Calculated properties

- Cd₄SSe₂Te (No. 6), neutral point defect Te_Se (site 1 of 2), 32-atom cell: DFT-PBE calculated maximum bandgap in the neighbourhood of the Fermi energy 0.274 eV, calculated occupied-unoccupied gap 0.274 eV
- Na₃PaF₈ (No. 139): DFT (LDA) calculated maximum bandgap in the neighbourhood of the Fermi energy 4.516 eV, calculated occupied-unoccupied gap 4.516 eV
- LaAlO₃ (No. 140): DFT-r2SCAN calculated maximum bandgap in the neighbourhood of the Fermi energy 4.054 eV, calculated occupied-unoccupied gap 4.054 eV; vs experiment: LaAlO3 (amorphous): band gap = 5.6 eV
- NaInOS (No. 25): HSE06@PBE calculated maximum bandgap in the neighbourhood of the Fermi energy 1.079 eV, calculated occupied-unoccupied gap 1.079 eV